Compound & Space group & Functional & Cell volume per atom [Å3/atom] \\
\hline
Mo4Co3 & P6/mmm & DFT (PBEsol) & 12.9 \\
barium palladium zinc antimonide BaPdZnSb2 & P4/nmm, no. 129 & DFT (PBEsol) & 24.4 \\
Ta-V-Pt compound TaV2Pt & Ama2, no. 40 & DFT (PBEsol) & 14.8 \\
MnNi4Si2Ge4 & I-42m, no. 121 & r2SCAN meta-GGA & 14.4 \\
TiZrCoSi2 & F222 & r2SCAN meta-GGA & 15.4 \\
Zn2SnGeP4 & I-4, no. 82 & r2SCAN meta-GGA & 21.2 \\
Sr2Ga2TaNbO10 & P-1, no. 2 & HSE06 hybrid DFT & 13.7 \\
zirconium titanium vanadium nitride Zr2Ti3VN8 & Cm, no. 8 & PET-OMat-S (machine-learned potential) & 10.4 \\
CsRbCuAuCl6 & I-4m2, no. 119 & DFT (PBEsol) & 26.3 \\
Au-Ag-In compound Au6AgIn3 & P21/m, no. 11 & PET-OMAD-S (machine-learned potential) & 19.5 \\
HfTiAuCu & P4mm & DFT (PBEsol) & 16.4 \\
BeMg2SeS2 & Cm & r²SCAN+D4 & 20.7 \\
Na5H4F & C2/m & r²SCAN+D3(BJ)-ATM & 13.0 \\
scandium indium gallium nitride Sc6InGaN8 & C2, no. 5 & DFT (PBEsol) & 11.2 \\
Mg2Cd4S4TeSe & Cm, no. 8 & SevenNet-0 (machine-learned potential) & 27.3 \\
Mg-Ni-In compound MgNi2In & P63/mmc, no. 194 & r²SCAN+rVV10 & 14.8 \\